compound	symmetry	case	theory	remark	result
In5P3As2	C2	-	r2SCAN	-	unit cell dimension a 13.38 Å; cell length b 5.986 Å; lattice constant c 9.462 Å
ScZr3Co8	R3m	Ti atom occupying a Sc lattice site, sublattice concentration 1/4	r2SCAN	-	unit cell dimension a 4.817 Å; lattice constant c 23.60 Å; average bond length at the dopant site (16 nearest neighbors) 2.820 Å; lattice volume change on a per-atom basis -0.487 %
Mn2CoAl	F-43m	Hf substituting for Mn (next to 4 Co and 4 Mn), 1 in 16	r2SCAN	-	unit cell dimension a 5.953 Å; average bond length at the dopant site (8 nearest neighbors) 2.623 Å; lattice volume change on a per-atom basis 2.400 %
SrNiAl2	R3m	Ag atom occupying a Ni lattice site, doped with 7.69% silver	r2SCAN	-	unit cell dimension a 4.262 Å; lattice constant c 17.08 Å; average bond length at the dopant site (6 nearest neighbors) 2.639 Å; lattice volume change on a per-atom basis 0.982 %
AlBNP	P3m1	-	r2SCAN	-	unit cell dimension a 3.157 Å; lattice constant c 5.305 Å
MgCdZn4O6	P3	Li atom occupying a Zn lattice site (site 1 of 2), sublattice concentration 1/12	r2SCAN	-	unit cell dimension a 5.709 Å; lattice constant c 5.252 Å; average bond length at the dopant site (4 nearest neighbors) 2.020 Å; lattice volume change on a per-atom basis -0.670 %
Pd6AuAg	P4/mmm	-	r2SCAN	-	unit cell dimension a 3.955 Å; lattice constant c 7.916 Å
Hf2S	P63/mmc	Mn atom occupying a Hf lattice site, sublattice concentration 1/16	r2SCAN	-	unit cell dimension a 3.369 Å; lattice constant c 11.75 Å; average bond length at the dopant site (3 nearest neighbors) 2.698 Å; lattice volume change on a per-atom basis -0.652 %
CaRhAsF	P4/nmm	-	r2SCAN	-	unit cell dimension a 4.023 Å; lattice constant c 8.190 Å; crystal density 5.937 g/cm³; ⟨dNN⟩ 2.400 Å; minimum atomic pair distance r_min 2.364 Å
TiV2NbO8	Pm	S substituting for O (site 4 of 8), 1 in 16	r2SCAN	-	unit cell dimension a 5.685 Å; cell length b 3.694 Å; lattice constant c 9.326 Å; average bond length at the dopant site (3 nearest neighbors) 2.493 Å; lattice volume change on a per-atom basis -3.782 %
Ti6Al2N	Fm-3m	-	PBEsol	-	unit cell dimension a 8.103 Å
HfRuGa5	P4/mmm	-	r2SCAN	-	unit cell dimension a 4.184 Å; lattice constant c 6.667 Å
FeBi2O6	P42/mnm	Ti atom occupying a Bi lattice site, sublattice concentration 1/8	r2SCAN	-	unit cell dimension a 4.841 Å; lattice constant c 9.743 Å; average bond length at the dopant site (6 nearest neighbors) 2.010 Å; lattice volume change on a per-atom basis -2.663 %
Y2RuNi	Fm-3m	-	r2SCAN	-	unit cell dimension a 6.767 Å; crystal density 7.237 g/cm³; ⟨dNN⟩ 2.930 Å; minimum atomic pair distance r_min 2.930 Å
InGaP2	P1	Zn substituting for Ga (site 2 of 2), 1 in 8	r2SCAN	-	unit cell dimension a 3.994 Å; cell length b 6.946 Å; lattice constant c 6.971 Å; average bond length at the dopant site (4 nearest neighbors) 2.377 Å; lattice volume change on a per-atom basis -0.217 %
Pd2AgZn	Fm-3m	Fe atom occupying a Pd lattice site, sublattice concentration 1/16	r2SCAN	-	unit cell dimension a 6.218 Å; average bond length at the dopant site (8 nearest neighbors) 2.709 Å; lattice volume change on a per-atom basis -0.035 %
YTiSi2O7	C2	H atom occupying an O lattice site (site 2 of 4), doped with 4.76% hydrogen	r2SCAN	-	unit cell dimension a 6.648 Å; cell length b 8.630 Å; lattice constant c 4.676 Å; mean shortest interatomic distance from the doping site 1.523 Å; lattice volume change on a per-atom basis 1.212 %
delta-WC	-	Mg atom occupying a W lattice site, doped with 4.17% magnesium	r2SCAN	-	unit cell dimension a 2.920 Å; lattice constant c 2.830 Å; average bond length at the dopant site (6 nearest neighbors) 2.294 Å; lattice volume change on a per-atom basis 0.366 %
NbPtS2Te2	-	2D slab	r2SCAN	-	unit cell dimension a 3.612 Å; cell length b 6.178 Å; ⟨dNN⟩ 2.501 Å; thickness between the outermost atoms 3.421 Å; average distance between S and its 3 nearest neighbours 2.460 Å
Ta2NbP	-	(010)-oriented slab, with a thickness of about 14 Å, orientation given in the ordered crystal's own axes	PBEsol	-	unit cell dimension a 3.402 Å; cell length b 7.907 Å; ⟨dNN⟩ 2.530 Å; thickness between the outermost atoms 12.87 Å
Fe2NiGa	P4/mmm	-	PBEsol	-	unit cell dimension a 3.481 Å; lattice constant c 3.780 Å
scheelite CaWO4	-	Mn atom occupying a Ca lattice site, doped with 25% manganese	HSE06	-	unit cell dimension a 5.218 Å; lattice constant c 11.24 Å; average bond length at the dopant site (8 nearest neighbors) 2.393 Å; lattice volume change on a per-atom basis -3.060 %
Ni6BSi2	P31m	-	r2SCAN	-	unit cell dimension a 6.069 Å; lattice constant c 2.821 Å
Ta2VFe3	R-3m	Zr atom occupying a vanadium lattice site, sublattice concentration 1/4	r2SCAN	doubtful	unit cell dimension a 4.944 Å; lattice constant c 12.03 Å; average bond length at the dopant site (6 nearest neighbors) 2.533 Å; lattice volume change on a per-atom basis 2.754 %
GeC	P-6m2	-	r2SCAN	-	unit cell dimension a 3.218 Å; lattice constant c 10.81 Å; crystal density 5.796 g/cm³; ⟨dNN⟩ 1.883 Å; minimum atomic pair distance r_min 1.611 Å
Hf3PtCu2Zn3	P-62m	Cd atom occupying a Zn lattice site, doped with 16.7% cadmium	r2SCAN	-	unit cell dimension a 6.923 Å; lattice constant c 3.567 Å; average bond length at the dopant site (4 nearest neighbors) 2.682 Å; lattice volume change on a per-atom basis 1.891 %
Zr6PdSe2	P-62m	-	r2SCAN	-	unit cell dimension a 7.522 Å; lattice constant c 3.697 Å; crystal density 7.440 g/cm³; ⟨dNN⟩ 2.792 Å; minimum atomic pair distance r_min 2.671 Å
Fe4CoAl5	P4/mmm	-	PBEsol	-	unit cell dimension a 2.840 Å; lattice constant c 14.21 Å
In3Al3B2N8	Cmm2	Pb atom occupying an In lattice site (site 2 of 2), sublattice concentration 1/6	r2SCAN	-	unit cell dimension a 6.204 Å; cell length b 6.339 Å; lattice constant c 8.868 Å; average bond length at the dopant site (4 nearest neighbors) 2.177 Å; lattice volume change on a per-atom basis 1.157 %
Ga2B3N5	Cm	-	r2SCAN	-	unit cell dimension a 9.196 Å; cell length b 2.779 Å; lattice constant c 6.956 Å
Ga5Al3As7Sb	Pm	In atom occupying an Al lattice site (site 1 of 3), sublattice concentration 1/6	r2SCAN	-	unit cell dimension a 7.055 Å; cell length b 4.072 Å; lattice constant c 13.49 Å; average bond length at the dopant site (4 nearest neighbors) 2.598 Å; lattice volume change on a per-atom basis 1.407 %
orthorhombic perovskite ScAlO3	-	As atom occupying a Sc lattice site, sublattice concentration 1/8	PBEsol	-	unit cell dimension a 5.249 Å; cell length b 7.213 Å; lattice constant c 4.922 Å; average bond length at the dopant site (8 nearest neighbors) 2.367 Å; lattice volume change on a per-atom basis 0.691 %